Calculated properties

α-quartz SiO2(0001), 9.7 geminal silanols/nm², after 3.5 OH/nm² were exchanged for Cl, periodic surface cell, 1.44 nm² in area by HSE06//r2SCAN+rVV10 => E_HOMO of the slab (vs. vacuum level) -8.81 eV, LUMO energy of the slab with respect to the vacuum level -1.71 eV
otherwise saturated H/Si(110) surface, reaction SiH2CH3* + H* → SiH2* + CH4(g) (elimination from an adsorbed fragment; the group's CH3 leaves with the other site's H) at two bonded surface atoms (Si-SiH2CH3 and Si-H), simulation box cross-sectional area: 1.25 nm2 by r2SCAN+rVV10 (remark: its k-points omit Γ, so the gap may be too wide; other bonds change too; the path's product lies well above the lowest) => highest occupied level of the slab relative to the vacuum level after the reaction and removal of any gaseous product -4.73 eV, lowest unoccupied orbital energy of the slab on the vacuum scale after the step, once any gaseous product has left -4.11 eV